DFT results

Crystal	Functional	Result
substitutional B on Si site 4 (1 Ti and 4 Si neighbors) in layer 2 of the a-Ti0.50Si0.50/Si interface (sample 7)	r²SCAN (unrelaxed, k points: 4)	E_seg relative to the bulk -0.28 eV; electron barrier height shift 0.201 eV
oxygen on Nb(110), after 1 L of O2 at 350 K	kinetic Monte Carlo on PET-MAD (a learned potential)	atomic oxygen coverage Θ 0.34 ML